Computed values

We ran DFT-PBE on Si2CGe (Cm, #8) (-2.4% (010) biaxial strain) (remark: doubtful) and found that its E_strained − E_unstrained is 16.00 meV/atom.
When SiC (P-6m2, #187) (-2% uniaxial strain parallel to [1-100]) is calculated with r2SCAN+rVV10, the calculated smallest direct gap is 2.291 eV. Measurements on unstrained SiC (cubic, F-43m) find a smallest direct gap of 6.0 eV (300 K).
When cubic SrZrO3 (Pm-3m) is calculated with DFT-PBE (remark: without LO-TO splitting), the highest phonon wavenumber at q = 0 (without LO–TO splitting) is 539 1/cm.
We ran TPSS on CsCl-type ScRu and found that its calculated band gap is 0.00 eV.